Simulation summary

We ran r2SCAN+rVV10 on a slab model of the orthorhombic Pca21 ZrO2 (001) surface (free-standing, 6 cation layers) (polar axis c, 1×2 cell, with 2 × (OH⁻ added on the positive face and H⁺ added on the negative face), doped with 2 Sm for Zr and 1 O vacancy per 53 Å² cell, dopants in the outermost cation layer at the polarization's positive face) (remark: this method missed its lab check; includes a lasting rearrangement of the host; the doped film is only metastable with the dopants in the middle; includes a rearrangement of a face with the dopants in the middle) and found that its segregation energy from the film's middle (negative if favorable) is -0.411 eV per Sm.